Mn3Co3AsP2 (P-62m, hexagonal) was studied in revTPSS, where its density of states N(E) averaged over approximately E_F ± 0.4 eV equals 0.538 states/eV per atom, its spin polarisation near the Fermi level equals -33.98 % and its highest spin moment of any atom equals 2.997 μB. Within DFT (PBE), Sn at the Al position in NaAlSi (P4/nmm, tetragonal) (1 out of 8) is found to have a density of states N(E) averaged over approximately E_F ± 0.4 eV of 0.169 states/eV per atom. Within r²SCAN+D3(BJ), a neutral vacancy on the W sublattice (site 4 of 5) in W5Mo2C7 (Cm, monoclinic) (42-atom simulation cell) is found to have a density of states N(E) averaged over approximately E_F ± 0.4 eV of 0.204 states/eV per atom. Within PBE+D3(BJ), WNbS3Te (P3m1, trigonal) (remark: doubtful) is found to have a density of states N(E) averaged over approximately E_F ± 0.4 eV of 0.480 states/eV per atom.